First-principles data

Rh(EtCp) adsorbed on Rh(111) / optB88-vdW//rev-vdW-DF2 (remark: the same calculation in rev-vdW-DF2 missed its lab check) / formation energy (against Rh(s), CH4(g) and H2(g)): 5.88 eV
interstitial oxygen in amorphous InGaZnO4 quenched at 3 K/ps, at a site where it rests at charge 0 as a peroxide ion, with O bonded to Ga at 1.98 Å, In at 2.39 Å, In at 2.48 Å, and O bonded to Zn at 2.09 Å, Zn at 2.12 Å, Ga at 2.13 Å, Fermi level at the conduction band minimum, against ½O2 / HISS (remark: a learned potential made the glass; not checked against measurements, and a related check on crystals missed; one site in one model; includes a lasting rearrangement of the glass) / formation energy (charge -2): -1.47 eV